Simulation summary

the Cu4Pd3Mn (001) surface (Pmm2, no. 25) (sites: 1) was studied in RPA, on RPBE's structures, where its hydrogen adsorption energy in the random phase approximation equals -0.17 eV.
Rb3I2Br (Immm, no. 71) was studied in r²SCAN+rVV10, where its E_f equals -1.79 eV per atom.
Al2Ca2Ge3 (C2/m, no. 12) was studied in r2SCAN, where its E_f equals -0.40 eV per atom.
Within r²SCAN+rVV10, TlAl7Si16O48 (P1, no. 1) is found to have a modulus of rigidity of 35 GPa and an E of 89 GPa.